LDA predicts that the (11-20) surface of CuGaS2 [P3m1] (5.6 Å film) has an EA of 4.64 eV. GGA-PBE gives the Cd$_{3}$Se$_{2}$S (100) surface [Imm2] (t$_{film}$ = 6.5 Å) an EA of 4.20 eV. PBE+D3(BJ) predicts that the chalcopyrite MgSiN$_{2}$ (110) surface (t$_{film}$ = 9.8 Å) has an EA of 2.65 eV. HSE gives the (110) surface plane of galena (PbS) [Fm$\bar{3}$m] (t$_{film}$ = 10.6 Å) an EA of 4.14 eV. Measurements on PbS (Fm-3m) find an electron affinity of 4.6 eV (300 K).